First-principles data

Compound & Symmetry & Case & Functional & Remark & Energy given off on taking up N2 by the RPA [eV per molecule] \\
\hline
rock-salt scandium arsenide & Fm$\bar{3}$m, #225 & reaction: uptake_N2 & the RPA on a reaction (on r²SCAN's orbitals) & - & 2.48 \\
CuCa$_{2}$Ge$_{2}$As & R3m, #160 & reaction: uptake_N2 & the RPA on a reaction (on r²SCAN's orbitals, with some energies from r²SCAN) & from its rivals & 1.64 \\
niobium diarsenide & C2/m, #12 & reaction: uptake_N2 & the RPA on a reaction (on r²SCAN's orbitals) & - & 1.07 \\